First-principles data

formula, functional, remark, "shortest interfacial Zr–Al bond, adsorbate Zr to surface Al [Å]", "shortest interfacial C–Al bond, adsorbate C to surface Al [Å]", maximum Zr–C bond distance in the adsorbate [Å], largest C-C bond length inside the adsorbate [Å]
Zr(cyclo[CCHCHCHCH])Cp adsorbed on Al-terminated D023-ZrAl3(110), rev-vdW-DF2, "an adsorbate's ring lies on the surface, and has nearly left its metal", 2.84, 2.11, 2.54, 1.45